Calculations on L21 Co$_2$FeSi (-1.2% [001] uniaxial strain) with HSEsol (remark: without LO-TO splitting) yield a highest optical phonon frequency at Γ of 342 1/cm.

Calculations on Rh5Ru (P4/mmm) with rSCAN yield a density of states within about 0.2 eV of the Fermi energy of 1.156 states/eV per atom.